Calculated properties

Task: estimate the r2SCAN meta-GGA result for neutral interstitial Li (Li(i)) in SnBa2Te3 (space group P-3m1) (24-atom cell, μ_i = μ_i(pure element)).
Answer: E_form -0.02 eV

Task: estimate the HSE06 hybrid DFT result for a neutral Zn vacancy in AuCu5Zn2 (space group Pbam) (32-atom cell, from the pure elements) (remark: doubtful: it includes the strain energy of another functional's geometry).
Answer: E_form 1.10 eV

Task: estimate the HSE06+D3(BJ) result for a neutral Mo-on-Ti antisite (6-fold site) in Ti2Mo2S7Te (space group P3m1) (36-atom cell, from the pure elements) (remark: doubtful: it includes the strain energy of another functional's geometry).
Answer: E_form 2.00 eV

Q: What does AM05 give for a neutral Al vacancy defect (VAl) (site 2 of 2) in Al2Ga4PAs5 (space group Pm) (24-atom cell, μ_i = μ_i(pure element)) (remark: doubtful: it includes the strain energy of another functional's geometry)?
A: The E_form is 3.47 eV.

Task: estimate the DFT (PBEsol) result for a neutral W vacancy defect (VW) (8-fold site) in MoW2Ta3 (space group Pm) (36-atom cell, μ_i = μ_i(pure element)).
Answer: E_form 4.23 eV

Q: What does r2SCAN meta-GGA give for a neutral Cu-on-Al antisite in TaCuAl2 (space group P4/mmm) (32-atom cell, from the pure elements)?
A: The E_form is 0.61 eV.

Q: What does HSE06 hybrid DFT give for a neutral P interstitial (P(i)) in ordered In0.25Al0.75P (space group P-4m2) (64-atom cell, μ_i = μ_i(pure element)) (remark: doubtful: it includes the strain energy of another functional's geometry)?
A: The E_form is 3.62 eV.

Task: estimate the DFT (PBEsol) result for a neutral Si-on-Au antisite (SiAu) (next to 3 Au) in Au3Ba2Si (space group Pmm2) (24-atom cell, μ_i = μ_i(pure element)).
Answer: E_form 0.19 eV

Task: estimate the AM05 result for a neutral Nb vacancy defect (Va(Nb)) in VNb2Si2 (space group P4/mbm) (30-atom cell, μ_i = μ_i(pure element)) (remark: doubtful: it includes the strain energy of another functional's geometry).
Answer: E_form 3.07 eV

Task: estimate the HSE06 hybrid DFT result for a neutral La vacancy defect (VLa) (next to 3 As and 3 Sb) in La6Sb3As2Te (space group C2/m) (36-atom cell, μ_i = μ_i(pure element)) (remark: doubtful: it includes the strain energy of another functional's geometry).
Answer: E_form 5.26 eV

Q: What does r2SCAN+SOC give for a neutral B vacancy in Zr2BTe (space group P63/mmc) (32-atom cell, from the pure elements)?
A: The E_form is 2.02 eV.

Task: estimate the PBEsol+D3(BJ) result for a neutral S interstitial (S(i)) in In2HgS4 (space group I41/amd) (28-atom cell, μ_i = μ_i(pure element)) (remark: doubtful: it includes the strain energy of another functional's geometry).
Answer: E_form 0.81 eV